First-principles data

At the DFT (PBE) level, a (010)-oriented surface of orthorhombic InGa2P3 [Imm2] (slab thickness = 17.7 Å) (remark: doubtful: it includes the strain energy of another functional's geometry) shows a γ_surf of 0.74 J/m².